First-principles data

| Compound | Space group | Theory | Result |
|---|---|---|---|
| CaLuO(BO3) | P21/m | DFT-r2SCAN | total (electronic + ionic) dielectric constant 14.1 |
| scheelite-type HfGeO4 | - | r2SCAN, averaged at 300 K | ⟨m_h*⟩ 3.31 mₑ |